{"compound": "ZrMoS4", "space_group": "Pmmn", "system": "sheet, 1 layer", "method": "DFT (LDA)", "remark": "doubtful: it includes the strain energy of another functional's geometry", "E_f [eV/atom]": -1.23}
{"compound": "PbSiAs2", "space_group": "R3m", "method": "PET-OMat-S+D3(BJ) (machine-learned potential)", "E_f [eV/atom]": 0.15}
{"compound": "NiRuSi2", "space_group": "P21, No. 4", "method": "PW91", "remark": "doubtful: it includes the strain energy of another functional's geometry", "E_f [eV/atom]": -0.55}
{"compound": "Ni3Pd2Ir3Si4", "space_group": "Pm, No. 6", "method": "DFT (PBE)", "E_f [eV/atom]": -0.52}